{"formula": "Al(CH3)Cl adsorbed on the Al/Cu-terminated (001) surface of η2-CuAl, indexed with b < c < a", "xc": "rev-vdW-DF2", "nearest-neighbour Al_ads–Cu_surf distance [Å]": 2.53, "shortest Al(adsorbate)–Al(surface) bond length [Å]": 2.73, "nearest-neighbour Cl_ads–Al_surf distance [Å]": 2.34, "d_Al–C of the adsorbed species [Å]": 1.97, "d_C–H of the adsorbed species [Å]": 1.10, "d_Al–Cl of the adsorbed species [Å]": 2.34}